Simulation summary

formula, system, functional, remark, spacing of the two layers' centres [Å]
Tl2O, "sheet, two layers, turned 180°, Tl over a deeper Tl", DFT (r2SCAN), doubtful, 6.610